DFT results

formula	space group	theory	formation energy per atom [eV/atom]	experiment
VCo2Rh	P4/mmm	r2SCAN meta-GGA	-0.18	-
LaY₂Co₉	R3̄m, no. 166	r2SCAN meta-GGA	-0.03	-
Y6Ni2Zn	Immm	r2SCAN meta-GGA	-0.26	-
Na₂MnPuSe₄	P2/m, no. 10	r2SCAN meta-GGA	-1.39	-
Ba₃In₂Sn₂	C2/m, no. 12	r2SCAN meta-GGA	-0.69	-
LaMnNi₃Al	P6̄m2, no. 187	r2SCAN meta-GGA	-0.37	-
marcasite cobalt disulfide	-	r2SCAN meta-GGA	-0.46	CoS2 (cubic, Pa-3): formation enthalpy = -153.1 kJ/mol (298 K)
FrLiMoO₄	F4̄3m, no. 216	r²SCAN+U	-2.23	-